| Formula | Symmetry | Functional | Result |
|---|---|---|---|
| MnGe2F6 | C2/c | r2SCAN+U+rVV10 | nearest-neighbour Ge–F distance 1.87 angstrom; nearest-neighbour Mn–F distance 2.10 angstrom |
| Zr2Mn4Al3C3 | C2/c | r2SCAN | nearest-neighbour Mn–C distance 1.97 angstrom; nearest-neighbour Zr–C distance 2.27 angstrom; Al–Al nearest-neighbor distance 2.62 angstrom |
| RbMgVI6 | C2 | r2SCAN+U+rVV10 | nearest-neighbour V–I distance 2.76 angstrom; nearest-neighbour Mg–I distance 2.89 angstrom; nearest-neighbour Rb–I distance 3.57 angstrom |
| C$_{14}$H$_{16}$N$_2$OS | P2$_1$ | r2SCAN+rVV10 | nearest-neighbour C–H distance 1.08 angstrom; nearest-neighbour C–N distance 1.28 angstrom; C–C nearest-neighbor distance 1.37 angstrom; nearest-neighbour O–N distance 1.38 angstrom; nearest-neighbour C–S distance 1.71 angstrom |
| Ca$_2$Ir$_3$InGa$_4$ | P-4m2 | r2SCAN | nearest-neighbour Ir–Ga distance 2.46 angstrom; nearest-neighbour In–Ga distance 2.65 angstrom; nearest-neighbour Ca–Ir distance 3.15 angstrom |
| C13H15ClINO2 | P-1 | r2SCAN+rVV10 | nearest-neighbour H–O distance 0.98 angstrom; nearest-neighbour H–N distance 1.04 angstrom; nearest-neighbour C–H distance 1.08 angstrom; C–C nearest-neighbor distance 1.35 angstrom; nearest-neighbour C–I distance 2.10 angstrom; nearest-neighbour H–Cl distance 2.13 angstrom |
| Mg5In2 | Cmcm | r2SCAN | nearest-neighbour Mg–In distance 2.92 angstrom |
| TeI$_3$Br | Pmn2$_1$ | r2SCAN+rVV10 | nearest-neighbour Te–Br distance 2.56 angstrom; nearest-neighbour Te–I distance 2.80 angstrom |
| BaCuInS$_3$ | Cmcm | r2SCAN | nearest-neighbour Cu–S distance 2.34 angstrom; nearest-neighbour In–S distance 2.67 angstrom; nearest-neighbour Ba–S distance 3.13 angstrom |
| La$_6$MgCu | I4/mmm | r2SCAN | nearest-neighbour La–Cu distance 3.31 angstrom; nearest-neighbour La–Mg distance 3.31 angstrom; La–La nearest-neighbor distance 3.74 angstrom |
| BaGa$_2$Ge$_2$O$_8$ | C2/c | r2SCAN | nearest-neighbour Ge–O distance 1.73 angstrom; nearest-neighbour Ga–O distance 1.81 angstrom; nearest-neighbour Ba–O distance 2.62 angstrom |
| Sb$_2$I$_2$F$_{11}$ | C2 | r2SCAN+rVV10 | nearest-neighbour Sb–F distance 1.87 angstrom; I–I nearest-neighbor distance 2.63 angstrom |
| LaZnSi | Pmmm | r2SCAN | Si–Si nearest-neighbor distance 2.38 angstrom; nearest-neighbour Zn–Si distance 2.42 angstrom; nearest-neighbour La–Zn distance 3.26 angstrom |
| ScTi$_3$In$_3$ | P6$_3$/m | r2SCAN | nearest-neighbour Ti–In distance 2.81 angstrom; nearest-neighbour Sc–In distance 3.04 angstrom |
| BiAsO3 | P21/c | r2SCAN+rVV10 | nearest-neighbour As–O distance 1.78 angstrom; nearest-neighbour Bi–O distance 2.18 angstrom |
| C$_{16}$H$_{20}$N$_2$O$_2$ | P2$_1$ | r2SCAN+rVV10 | nearest-neighbour C–H distance 1.08 angstrom; nearest-neighbour C–O distance 1.23 angstrom; nearest-neighbour C–N distance 1.34 angstrom; C–C nearest-neighbor distance 1.39 angstrom |